{"compound": "Cs2ZnCl4", "space_group": "I4/mmm", "method": "PBEsol+D3", "volume [Å³/atom]": 29.7}
{"compound": "SrGa4S7", "space_group": "C2/c", "method": "DFT (r2SCAN)", "volume [Å³/atom]": 24.6}